formula  symmetry  case  theory  remark  result
Sc3IrO6  R-3  -  hybrid DFT (HSE06)  -  formation energy -2.95 eV/atom
Fe2Si (diiron silicide)  P-3m1  (0001) face  DFT (r2SCAN)  -  adsorption energy of the undissociated NH3 molecule with the r²SCAN meta-GGA -1.05 eV
Zn3BeSe4 (310) surface  P-43m  -  r²SCAN+rVV10  -  surface energy γ 0.78 J/m^2
MgSeO4  Cmcm  -  r²SCAN+rVV10  -  ρ_calc 3.90 g/cm³; formation energy with respect to competing phases -80 meV atom⁻¹; cohesive energy Ec 4.27 eV/atom
Ti3MnB4  Pmmm  -  DFT (r2SCAN)  -  bulk modulus K 219 GPa
Mn3CoSi  P213  (110) surface  DFT (r2SCAN)  -  surface energy γ 1.97 J/m^2
NaHgI3  C2/c  -  r²SCAN+rVV10  -  magnetic moment 0.00 μ_B/atom
MgCr2Se4  Fd-3m  -  hybrid DFT (HSE06)  -  calculated smallest direct band-gap energy Eg,dir 2.12 eV; bandgap calculated with spin–orbit coupling (SOC) 1.42 eV
Zr5CN4  R-3m  -  DFT (r2SCAN)  -  magnetic moment 0.00 μ_B/atom
BiCoO3 (bismuth cobaltite)  Pnma  -  r²SCAN+U  -  ρ_calc 8.90 g/cm³; formation energy with respect to competing phases 102 meV atom⁻¹
Sc23Al40AsO96  C222  -  DFT (r2SCAN)  -  magnetic moment 0.00 μ_B/atom
Mg3Al4Ir(HPO4)4(PO4)4·8H2O  P1  -  DFT (r2SCAN)  the magnetic order is undecided  maximum local moment m_max 0.57 μ_B; magnetisation μ0M 0.02 T; energy of the lowest non-ferromagnetic order relative to the ferromagnetic state 0.0 meV per magnetic atom
La3Nd2Sn4 (30-2) surface  P2_1/c  -  r²SCAN+rVV10  -  surface energy γ 1.05 J/m^2
PbGa2Te4  Cccm  -  hybrid DFT (HSE06)  -  calculated smallest direct band-gap energy Eg,dir 1.43 eV
In3Se2S2  C2/m  neutral S vacancy  DFT (r2SCAN)  -  vacancy-induced change in total magnetic moment 0.00 μ_B
SmPt4Al6  P-6m2  -  MS2  -  average volume per atom 16.6 A^3/atom